C2SiZr (P3m1) was studied in SOGGA11, where its energy of formation equals -0.21 eV/atom. Within HSE06, O5Sc2Sr3Te (P4/mmm) is found to have an energy of formation of -3.10 eV/atom. In experiments on ZnSe (F-43m), the formation enthalpy is -163 kJ/mol, or -0.8447 eV/atom (298 K). Within LDA, the zinc selenide ZnSe is found to have an energy of formation of -0.67 eV/atom. Experiment gives SrC2 (tetragonal, I4/mmm) a formation enthalpy of -84.5 kJ/mol (298 K). Within PET-OMAD-S (machine-learned potential), the strontium carbide SrC2 (P42/mnm) (remark: doubtful: it includes the strain energy of another functional's geometry) is found to have an energy of formation of 0.14 eV/atom. the lutetium silver carbide Lu2AgC (R-3m) was studied in HSE06, where its energy of formation equals -0.32 eV/atom. the iron bismuth telluride FeBiTe (P21/c) was studied in MS0, where its energy of formation equals -0.02 eV/atom. Measurements on Cl6Cs2Ge (Fm-3m) find a formation enthalpy of -1451 kJ/mol (single crystal, 298 K). Within LDA, Cl6Cs2Ge (Fm-3m) (remark: doubtful: it includes the strain energy of another functional's geometry) is found to have an energy of formation of -1.63 eV/atom. Within PET-MAD-S 1.6 (machine-learned potential), the V-Al compound V2Al3 (P4/m) is found to have an energy of formation of -0.27 eV/atom. Within LDA, Sr3MgO (Pm-3m) is found to have an energy of formation of -1.22 eV/atom. Within AM05, the strontium nickel ruthenium germanide SrNiRuGe2 (I-4m2) is found to have an energy of formation of -0.49 eV/atom. Zr3In (Pmmm) was studied in r2SCAN, where its energy of formation equals -0.23 eV/atom. the Ca-Ni-Zn-Al compound CaNi3ZnAl (P2/m) was studied in BLYP, where its energy of formation equals -0.47 eV/atom. NbSnS2Se2 (P-3m1) was studied in SG4 (remark: doubtful: it includes the strain energy of another functional's geometry), where its energy of formation equals -0.62 eV/atom. Within r²SCAN+D3(BJ)-ATM, Hg2SbI2 (P-1) is found to have an energy of formation of -0.40 eV/atom. the Sr-Mg-In-Al compound SrMgInAl2 (Imm2) was studied in MS0 (remark: doubtful: it includes the strain energy of another functional's geometry), where its energy of formation equals -0.29 eV/atom. the thallium cadmium indium bromide TlCdInBr6 (P312) was studied in HSE06, where its energy of formation equals -1.03 eV/atom. Within PET-OMAD-S (machine-learned potential), BeAl2Te3Se (P1) is found to have an energy of formation of -0.47 eV/atom. Ti2Pd2LiAg (Amm2) was studied in BEEF-vdW, where its energy of formation equals -0.26 eV/atom. As measured, TlCu3S2 (C2/m) has a formation enthalpy of -145.8 kJ/mol (298 K, EMF). TlCu3S2 (C2/m) was studied in r²SCAN+rVV10, where its energy of formation equals -0.33 eV/atom. Ag5BrF4 (I4/m) was studied in HSE06, where its energy of formation equals -0.96 eV/atom. InGaY4Sb6 (Cm) was studied in HSE06 (remark: doubtful: it includes the strain energy of another functional's geometry), where its energy of formation equals -0.68 eV/atom. Within HSE06, the Ta-Ag-Pt-Pd compound TaAgPtPd (I-4m2) is found to have an energy of formation of -0.31 eV/atom. BGa2P3 (Cmc21) was studied in r2SCAN, where its energy of formation equals -0.41 eV/atom. Within MACE-MPA-0 (machine-learned potential), B2CdGeO6 (R-3) is found to have an energy of formation of -2.10 eV/atom.